Formula & Symmetry & Functional & Result \\
\hline
Mn4FeNi5 & C2/m, No. 12 & MACE-MPA-0 (machine-learned potential) & GH 44.26 GPa; VRH-averaged elastic modulus E 121.1 GPa; Poisson's ratio νH in the Hill approximation 0.368; speed of sound (longitudinal, polycrystalline) 5.295 km/s; vt (polycrystal) 2.418 km/s; ΘD (elastic) 349.8 K \\
Pd20AgAu3 & I4/mmm, No. 139 & PET-OMat-S (machine-learned potential) & GH 37.46 GPa; VRH-averaged elastic modulus E 104.0 GPa; max. Γ phonon freq. (computed cell) 205.3 cm^-1; formation energy referenced to the P4/mmm phases of Pd5Au and Pd5Ag -2.454 meV/atom; Poisson's ratio νH in the Hill approximation 0.388; speed of sound (longitudinal, polycrystalline) 4.054 km/s \\
MgZn4O5 & Immm, No. 71 & rigid-ion Morse (force field) & GH 110.9 GPa; VRH-averaged elastic modulus E 277.6 GPa; Poisson's ratio νH in the Hill approximation 0.251; speed of sound (longitudinal, polycrystalline) 7.088 km/s; vt (polycrystal) 4.087 km/s; ΘD (elastic) 646.0 K \\
Al2AsSb & Pm, No. 6 & MACE-MPA-0 (machine-learned potential) & GH 27.24 GPa; VRH-averaged elastic modulus E 71.07 GPa; Poisson's ratio νH in the Hill approximation 0.304; empirical-model Hv 4.113 GPa \\
Co2PtNi9 & P-3m1, No. 164 & EAM (force field) & GH 77.46 GPa; VRH-averaged elastic modulus E 204.8 GPa; max. Γ phonon freq. (computed cell) 314.2 cm^-1; formation energy referenced to the Pm-3m phases of PtNi3 and CoNi3 -3.346 meV/atom; Poisson's ratio νH in the Hill approximation 0.322; speed of sound (longitudinal, polycrystalline) 5.294 km/s \\
RuNiCu & Imm2, No. 44 & MACE-MPA-0 (machine-learned potential) & GH 76.54 GPa; VRH-averaged elastic modulus E 204.2 GPa; Poisson's ratio νH in the Hill approximation 0.334; speed of sound (longitudinal, polycrystalline) 5.536 km/s; vt (polycrystal) 2.765 km/s; ΘD (elastic) 399.6 K \\
MoPd3 & I4/mmm & SevenNet-0 (machine-learned potential) & GH 37.40 GPa; VRH-averaged elastic modulus E 105.5 GPa; elastic stiffness constant C11 212.4 GPa; elastic stiffness constant C12 194.8 GPa; elastic stiffness constant C13 175.5 GPa; elastic stiffness constant C33 240.9 GPa \\
SrCaSi & F-43m, No. 216 & MACE-MPA-0 (machine-learned potential) & GH 22.52 GPa; VRH-averaged elastic modulus E 55.24 GPa; elastic stiffness constant C11 73.02 GPa; elastic stiffness constant C12 14.00 GPa; elastic stiffness constant C44 18.77 GPa; Poisson's ratio νH in the Hill approximation 0.227 \\
Pb3CdS2Se2 & R-3m, No. 166 & PET-OMat-S (machine-learned potential) & GH 16.86 GPa; VRH-averaged elastic modulus E 45.64 GPa; elastic stiffness constant C11 67.88 GPa; elastic stiffness constant C12 44.74 GPa; elastic stiffness constant C13 41.12 GPa; elastic stiffness constant C33 79.23 GPa \\
Bi12SnO20 & I23, No. 197 & MACE-MPA-0+D3(BJ) (machine-learned potential) & GH 32.44 GPa; VRH-averaged elastic modulus E 81.22 GPa; elastic stiffness constant C11 114.2 GPa; elastic stiffness constant C12 24.75 GPa; elastic stiffness constant C44 26.10 GPa; Poisson's ratio νH in the Hill approximation 0.252 \\
Y4AlS6 & C2, No. 5 & PET-MAD-S 1.6 (machine-learned potential) & GH 43.51 GPa; VRH-averaged elastic modulus E 102.1 GPa; max. Γ phonon freq. (computed cell) 319.9 cm^-1; formation energy referenced to the C2/m phases of Al5S6 and Y5S6 54.21 meV/atom; Poisson's ratio νH in the Hill approximation 0.173; speed of sound (longitudinal, polycrystalline) 5.287 km/s \\
TaRuCoGa & F-43m, No. 216 & SevenNet-0 (machine-learned potential) & GH 30.96 GPa; VRH-averaged elastic modulus E 88.61 GPa; elastic stiffness constant C11 231.0 GPa; elastic stiffness constant C12 205.1 GPa; elastic stiffness constant C44 54.73 GPa; Poisson's ratio νH in the Hill approximation 0.431 \\
Sc5Te3 & P63/mcm, No. 193 & PET-OMAD-S (machine-learned potential) & GH 26.56 GPa; VRH-averaged elastic modulus E 71.16 GPa; elastic stiffness constant C11 115.8 GPa; elastic stiffness constant C12 67.85 GPa; elastic stiffness constant C13 41.45 GPa; elastic stiffness constant C33 133.3 GPa \\
SrNiGe3 & I4mm, No. 107 & PET-OMat-S (machine-learned potential) & GH 35.08 GPa; VRH-averaged elastic modulus E 90.63 GPa; elastic stiffness constant C11 107.7 GPa; elastic stiffness constant C12 56.24 GPa; elastic stiffness constant C13 51.48 GPa; elastic stiffness constant C33 119.2 GPa \\
V6ZnHgN & I4/mmm & SevenNet-0 (machine-learned potential) & GH 41.58 GPa; VRH-averaged elastic modulus E 115.0 GPa; max. Γ phonon freq. (computed cell) 512.2 cm^-1; formation energy referenced to the P4/mmm phases of V6Zn2N and V6Hg2N -7.829 meV/atom; Poisson's ratio νH in the Hill approximation 0.384; speed of sound (longitudinal, polycrystalline) 5.221 km/s \\
YAgSn2S4 & P2/m & MACE-MPA-0 (machine-learned potential) & GH 20.15 GPa; VRH-averaged elastic modulus E 54.45 GPa; Poisson's ratio νH in the Hill approximation 0.351; speed of sound (longitudinal, polycrystalline) 4.201 km/s; vt (polycrystal) 2.014 km/s; ΘD (elastic) 235.4 K \\
Cu2CdSiSe2Te2 & Fmm2, No. 42 & PBEsol & GH 23.63 GPa; VRH-averaged elastic modulus E 62.85 GPa; Poisson's ratio νH in the Hill approximation 0.330 \\
LaYO3 & P-6m2, No. 187 & r²SCAN & GH 36.94 GPa; VRH-averaged elastic modulus E 99.26 GPa; elastic stiffness constant C11 138.3 GPa; elastic stiffness constant C12 89.54 GPa; elastic stiffness constant C13 49.50 GPa; elastic stiffness constant C33 330.1 GPa \\
SrAgIn2Sn & I4mm, No. 107 & PET-OMat-S (machine-learned potential) & GH 17.96 GPa; VRH-averaged elastic modulus E 46.91 GPa; elastic stiffness constant C11 57.85 GPa; elastic stiffness constant C12 30.19 GPa; elastic stiffness constant C13 29.27 GPa; elastic stiffness constant C33 70.35 GPa \\
Cs2LiAlCl6 & P-3m1, No. 164 & PET-OMat-S+D3(BJ) (machine-learned potential) & GH 8.89 GPa; VRH-averaged elastic modulus E 22.61 GPa; elastic stiffness constant C11 31.67 GPa; elastic stiffness constant C12 10.89 GPa; elastic stiffness constant C13 4.14 GPa; elastic stiffness constant C33 47.25 GPa \\
CaInGe & P63/mmc, No. 194 & SevenNet-l3i5 (machine-learned potential) & GH 10.12 GPa; VRH-averaged elastic modulus E 28.09 GPa; elastic stiffness constant C11 63.26 GPa; elastic stiffness constant C12 52.97 GPa; elastic stiffness constant C13 32.43 GPa; elastic stiffness constant C33 40.88 GPa \\
Au3Ag4In2 & C2/m, No. 12 & PET-OMat-S (machine-learned potential) & GH 19.53 GPa; VRH-averaged elastic modulus E 54.60 GPa; Poisson's ratio νH in the Hill approximation 0.397; speed of sound (longitudinal, polycrystalline) 3.055 km/s; vt (polycrystal) 1.261 km/s; ΘD (elastic) 159.8 K \\
Zn3Al3Ga2 & R-3m & MACE-MPA-0 (machine-learned potential) & GH 10.90 GPa; VRH-averaged elastic modulus E 30.94 GPa; elastic stiffness constant C11 74.95 GPa; elastic stiffness constant C12 53.44 GPa; elastic stiffness constant C13 61.81 GPa; elastic stiffness constant C33 72.97 GPa \\
KRb5Au2Br4 & C2/m, No. 12 & r²SCAN & GH 6.66 GPa; VRH-averaged elastic modulus E 17.13 GPa; formation energy referenced to the Immm phases of Rb3AuBr2 and K3AuBr2 1.973 meV/atom; Poisson's ratio νH in the Hill approximation 0.286; speed of sound (longitudinal, polycrystalline) 2.358 km/s; vt (polycrystal) 1.292 km/s \\
RaSr2F6 & I4/mmm, No. 139 & PET-MAD-S 1.6+D3(BJ) (machine-learned potential) & GH 28.62 GPa; VRH-averaged elastic modulus E 73.94 GPa; elastic stiffness constant C11 96.12 GPa; elastic stiffness constant C12 42.89 GPa; elastic stiffness constant C13 40.96 GPa; elastic stiffness constant C33 91.21 GPa \\
GaAl3As2P2 & Pm, No. 6 & PBEsol & GH 43.84 GPa; VRH-averaged elastic modulus E 110.9 GPa; Poisson's ratio νH in the Hill approximation 0.265; empirical-model Hv 6.619 GPa; speed of sound (longitudinal, polycrystalline) 6.270 km/s; vt (polycrystal) 3.545 km/s \\
Ag2MnSiS4 & I-42m, No. 121 & HSE06 & GH 19.25 GPa; VRH-averaged elastic modulus E 52.24 GPa; elastic stiffness constant C11 77.68 GPa; elastic stiffness constant C12 53.97 GPa; elastic stiffness constant C13 50.77 GPa; elastic stiffness constant C33 80.44 GPa \\
YRhZn3Cd & R3m, No. 160 & r²SCAN & GH 54.54 GPa; VRH-averaged elastic modulus E 138.2 GPa; max. Γ phonon freq. (computed cell) 283.6 cm^-1; formation energy referenced to the F-43m phases of YRhZn4 and YRhCd4 31.98 meV/atom; Poisson's ratio νH in the Hill approximation 0.267; speed of sound (longitudinal, polycrystalline) 4.556 km/s \\
ScCuSe2 & P2/m, No. 10 & PET-OMAD-S (machine-learned potential) & GH 33.49 GPa; VRH-averaged elastic modulus E 85.86 GPa; Poisson's ratio νH in the Hill approximation 0.282 \\
hexagonal La2O3 & - & HISS & GH 46.09 GPa; VRH-averaged elastic modulus E 123.5 GPa; elastic stiffness constant C11 227.0 GPa; elastic stiffness constant C12 132.8 GPa; elastic stiffness constant C13 87.87 GPa; elastic stiffness constant C33 143.6 GPa \\
Y3Ag2Al & P4/mmm, No. 123 & PET-OMAD-S (machine-learned potential) & GH 29.27 GPa; VRH-averaged elastic modulus E 76.40 GPa; elastic stiffness constant C11 88.00 GPa; elastic stiffness constant C12 52.55 GPa; elastic stiffness constant C13 54.74 GPa; elastic stiffness constant C33 88.23 GPa \\
FePd2Pt2 & Cm, No. 8 & MACE-MPA-0 (machine-learned potential) & GH 71.83 GPa; VRH-averaged elastic modulus E 192.6 GPa; max. Γ phonon freq. (computed cell) 188.0 cm^-1; formation energy referenced to the I4/m phases of FePt4 and FePd4 -8.833 meV/atom; Poisson's ratio νH in the Hill approximation 0.341; speed of sound (longitudinal, polycrystalline) 4.508 km/s \\